First-principles data

La₆IrSn₂ (space group P-62m) was studied in HISS, where its electronic density of states near the Fermi level (within about 0.2 eV) equals 0.988 states/eV per atom.
a (100)-oriented Co₅NiAl₆ surface (space group P2/m) (18.0 Å film) was studied in r²SCAN+rVV10, where its electronic density of states near the Fermi level (within about 0.2 eV) equals 0.479 states/eV per atom.
Within r²SCAN+D3(BJ), a (11-20)-oriented CaCuZnAl surface (space group R3m) (8.5 Å film) is found to have an electronic density of states near the Fermi level (within about 0.2 eV) of 0.457 states/eV per atom.
Within HSE06, a (100)-oriented YbAu₃ surface (space group Pmmn) (7.4 Å film) (remark: doubtful) is found to have an electronic density of states near the Fermi level (within about 0.2 eV) of 0.307 states/eV per atom.